Compound	Symmetry	Case	Method	Result
GeTiZr	Cmcm	-	PBEsol	lattice constant a 3.827 Å; lattice constant b 10.02 Å; lattice constant c 5.589 Å; density 6.560 g/cm³; mean distance to the nearest neighbour 2.656 Å; mean distance from Ge to its 9 nearest neighbours 2.758 Å
SSeW	-	ultrathin sheet, parallel-stacked bilayer with Se in the hollow position	PBE+D3(BJ)	lattice constant a 3.218 Å; mean distance to the nearest neighbour 2.454 Å; height between the outermost atoms 9.474 Å; spacing of the two layers' centres 6.212 Å